* Ti2BiNaO6 (C2/m): MACE-MPA-0 (machine-learned potential) ΔHf -2.57 eV/atom
* Ag2InGaO4 (C2/m): r²SCAN+D3(BJ)-ATM (remark: doubtful) hole effective mass (harmonic mean over directions) 0.798 m0
* Hg2Cd2STe3 (Pm), (100)-plane biaxial strain: +2.4%: DFT-PBEsol unit-cell parameter a 6.092 Å, b-axis length 4.603 Å, c lattice constant 9.236 Å, crystal density 6.673 g cm⁻³, mean nearest-neighbour distance 2.692 Å, minimum first-shell distance around Hg 2.575 Å
* PtNa2I6 (Fm-3m): DFT-PBEsol frequency of the lowest Γ-point optical mode (negative values denote imaginary frequencies) -71.64 cm^-1